DFT results

Fe6Co3Ni (Amm2); EAM (force field) (remark: doubtful: the cell and its end members may not have kept one structure); Fe3Co2–Fe3Ni2 mixing energy (Fmmm endmembers as reference) -7.777 meV/atom